{"formula": "trigonal Zn₈Se₃Te₅", "sg": "P3m1", "case": "P atom occupying a Te lattice site (P(Te)) (site 5 of 5), sublattice concentration 1/15", "xc": "r²SCAN+rVV10", "remark": "doubtful: it includes the strain energy of another functional's geometry", "ΔE_sub [eV]": 1.1}
{"formula": "tetragonal ZrTiZnGa", "sg": "I4̄m2", "case": "vanadium atom occupying a Zr lattice site, sublattice concentration 1/8", "xc": "HSE12s", "density of states within about 0.4 eV of the Fermi energy [states/eV per atom]": 0.569}
{"formula": "Cu5GaAl2", "sg": "I4/mmm", "case": "(100) surface, 4.2 Å film", "xc": "HSE06 hybrid DFT", "computed Eg [eV]": 0.0}
{"formula": "Cd3Zn3SeTe5", "sg": "P1", "case": "Ag substituting for Cd (site 2 of 3), 1 in 6", "xc": "r2SCAN meta-GGA", "cell length a [Å]": 4.378, "lattice constant b [Å]": 7.649, "length of lattice vector c [Å]": 11.75, "average of the 4 shortest interatomic distances from the doping site [Å]": 2.733, "volumetric strain based on volume per atom [%]": -1.266}
{"formula": "CaAg2In", "sg": "Fm-3m", "case": "(110) surface, 4.9 Å film", "xc": "HSEsol", "remark": "doubtful: it includes the strain energy of another functional's geometry", "surface energy γ [J m⁻²]": 0.7}
{"formula": "orthorhombic MnFeNi₂", "sg": "Pmmm", "xc": "MEAM (force field)", "remark": "not the ground state", "lowest zone-centre optic mode frequency (negative when imaginary) [cm^-1]": 125.1}
{"formula": "triclinic Ga₇P₂As₃Sb₂", "sg": "P1", "case": "Be atom occupying a Ga lattice site (Be(Ga)) (site 7 of 7), sublattice concentration 1/14", "xc": "r2SCAN meta-GGA", "computed largest energy gap near the Fermi level [eV]": 0.528, "computed occupied-unoccupied gap [eV]": 0.000}
{"formula": "CsMnBr3", "sg": "P63/mmc", "case": "(10-10) surface, 13.1 Å film", "xc": "r2SCAN meta-GGA", "remark": "not the ground state", "largest local magnetic moment (spin contribution) [Bohr magnetons]": 4.592}
{"formula": "tetragonal V₄Mo₅", "sg": "I4/mmm", "case": "(110) surface, slab thickness = 19.4 Å", "xc": "DFT (PBEsol)", "density of states within about 0.2 eV of the Fermi energy [states/eV per atom]": 0.716}
{"formula": "pyrite-type tin(IV) oxide", "case": "Ni atom occupying a Sn lattice site (Ni(Sn)), sublattice concentration 1/16", "xc": "DFT-LDA", "remark": "doubtful: it includes the strain energy of another functional's geometry", "ΔE_sub [eV]": 4.0}
{"formula": "half-Heusler YbPdBi", "case": "neutral Yb self-interstitial (Ybᵢ), supercell size: 24 atoms", "xc": "r2SCAN meta-GGA", "largest displacement of a host atom [Å]": 0.184}
{"formula": "tetragonal MgLa₂CoC", "sg": "P4/mmm", "case": "Si atom occupying a C lattice site (Si(C)), sublattice concentration 1/6", "xc": "r2SCAN meta-GGA", "cell length a [Å]": 5.537, "length of lattice vector c [Å]": 3.749, "average of the 2 shortest interatomic distances from the doping site [Å]": 2.205, "volumetric strain based on volume per atom [%]": 4.832}
{"formula": "orthorhombic GeSi₆C", "sg": "Pmm2", "case": "Sn atom occupying a Si lattice site (Sn(Si)) (site 1 of 6), sublattice concentration 1/48", "xc": "GFN1-xTB (tight binding)", "density of states within about 0.4 eV of the Fermi energy [states/eV per atom]": 0.104}
{"formula": "Pd5Au2Sb", "sg": "I4/mmm", "case": "(100) surface, 6.1 Å film", "xc": "HSE06 hybrid DFT", "computed Eg [eV]": 0.0}
{"formula": "monoclinic Ti₂SnS₄Te₂", "sg": "Cm", "xc": "r²SCAN+D3(BJ)", "density of states within about 0.4 eV of the Fermi energy [states/eV per atom]": 0.264, "isotropic shear modulus μ (Hill approximation) [GPa]": 18.85, "VRH Young's modulus [GPa]": 46.05, "highest zone-center phonon frequency of the computed cell [cm^-1]": 350.3, "mixing enthalpy with respect to C2/m Ti₃S₄Te₂ and C2/m Sn₃S₄Te₂ [meV/atom]": 47.23, "Poisson's ratio (Voigt–Reuss–Hill average)": 0.222}
{"formula": "trigonal MoAlN₂", "sg": "P3m1", "xc": "DFT (PBEsol)", "remark": "without LO-TO splitting", "top zone-centre optical mode [cm^-1]": 733}
{"formula": "tetragonal LuAlH₅F", "sg": "I4mm", "xc": "mTASK", "remark": "doubtful", "reciprocal of the direction-averaged inverse hole effective mass [m0]": 0.852}
{"formula": "monoclinic Sc₂In₃GaN₆", "sg": "Cm", "xc": "DFT-LDA", "computed largest energy gap near the Fermi level [eV]": 1.031, "computed occupied-unoccupied gap [eV]": 1.031}
{"formula": "rhombohedral InCoF₆", "sg": "R3̄", "xc": "r²SCAN+SOC", "largest local magnetic moment (spin contribution) [Bohr magnetons]": 3.242, "maximum magnitude of the site-projected orbital moment [Bohr magnetons]": 0.211}
{"formula": "tetragonal Ti₇Bi", "sg": "I4/mmm", "case": "neutral Ti vacancy (V(Ti)) (next to 2 Bi and 10 Ti), supercell size: 32 atoms", "xc": "r²SCAN+SOC", "density of states within about 0.4 eV of the Fermi energy [states/eV per atom]": 1.234}
{"formula": "bcc molybdenum", "case": "Ag on a lattice site (Ag(Mo)), sublattice concentration 1/32", "xc": "DFT (PBEsol)", "density of states within about 0.4 eV of the Fermi energy [states/eV per atom]": 0.673}
{"formula": "IrRhAl₄", "case": "thin film exposing the (010) face, thickness ≈ 7 Å, indices referred to the ordered cell", "xc": "DFT (PBEsol)", "density of states within about 0.2 eV of the Fermi energy [states/eV per atom]": 0.391}
{"formula": "orthorhombic CrSbSe₃ (chromium antimony triselenide)", "sg": "Pnma", "case": "Ti atom occupying a Cr lattice site (Ti(Cr)), sublattice concentration 1/8", "xc": "MACE-MPA-0 (machine-learned potential)", "ΔE_sub [eV]": -1.4}
{"formula": "monoclinic Ba₂CoN₂", "sg": "C2/m", "case": "(010) surface, slab thickness = 11.2 Å", "xc": "r2SCAN meta-GGA", "surface energy γ [J m⁻²]": 0.5}